Co4TaTi3 (P4/mmm)
functional: optPBE-vdW
E_f: -0.3 eV/atom